WOCl₄(gas) + CO(gas) → W(solid) + CO₂(gas) + 2 Cl₂(gas)
functional: ωB97M(2) with measured sublimation enthalpies
remark: the same calculation in ωB97M-V missed its lab check
ΔH(298 K) of reaction: 4.54 eV

Cl_O in amorphous In-Ga-Zn-O (In:Ga:Zn = 10:1:1), on O site, pre-defect bond distances 1.86 Å to Ga and 2.18/2.24/2.28 Å to In
functional: DFT-r2SCAN
remark: a learned potential made the glass; not checked against measurements; one site in one model; includes a lasting rearrangement of the glass
Fermi level, counted upwards from the conduction band minimum, at which the ion takes two electrons and parts into a neutral O vacancy and a distant ion (charge +1): 0.78 eV

Al(CH₃)₂Cl* → Al(CH₃)Cl* + CH₃* step on a mixed Al/Sc-terminated Al₃Sc(111) slab carrying 5.2 co-adsorbed I per nm², 1.16 nm² surface supercell
functional: harmonic transition-state theory on rev-vdW-DF2
remark: this method missed its lab check on clean surfaces' barriers; the layer rearranges into a higher form than its reference, and a lower one may exist; any barrier to entering the layer is left out; may be too fast, as any rise to the separated fragments isn't counted
log10 of the reactive sticking coefficient at 300 °C, neglecting site blocking by the layer: -5.4

the reaction Hf(CH3)2(NH3)Cp2* → Hf(CH3)2Cp2* + NH3* on Hf/N-terminated HfN(100)
functional: harmonic transition-state theory on optB88-vdW//rev-vdW-DF2
remark: the same calculation in rev-vdW-DF2 missed its lab check on barriers; an adsorbate's ring lies on the surface, and has nearly left its metal; no saddle was found on the path
lg(k_fwd/s⁻¹) at 200 °C: 4.7
lg(k_fwd/s⁻¹) at 300 °C: 6.5
lg(k_fwd/s⁻¹) at 400 °C: 7.7